DFT results

Ba2BiSbO6 [Cm], 2 + 2 superlattice
functional: HSE
average distance from Bi to its 6 nearest neighbors: 2.317 angstrom
average distance from Sb to its 6 nearest neighbors: 2.034 angstrom